Computed values

At the r²SCAN0 level, calcium dihydride (CaH$_2$) in Fm$\bar{3}$m, no. 225 shows an onset energy of strong light absorption (abs. coeff. 10/μm) of 5.225 eV, a reflectivity R(λ = 589 nm) of 8.678 %, a n(589 nm) of 1.835, an extinction coefficient κ (λ = 589 nm) of 0.000, a n(193 nm) of 2.254 and an extinction coefficient κ (λ = 193 nm) of 1.184.
At the GAM level, a (001) film of Ir2O2F3 (about 11 Å thick (on the ordered crystal's own axes), with Cl for the outermost F) shows a degree of spin polarisation around E$_F$ of -8.07 % and a largest on-site spin moment of 0.905 Bohr magnetons.
According to PBEsol, LaYSeS in R3m (remark: without LO-TO splitting) has a highest optical phonon frequency at Γ of 296 cm⁻¹.
At the rVV10 level, a Ge$_\text{Sb}$ center (site 2 of 5) in BiSb$_5$S$_2$Te$_7$ in P1, no. 1 (site fraction 1/10) shows a substitution energy E$_{sub}$ of 0.26 eV.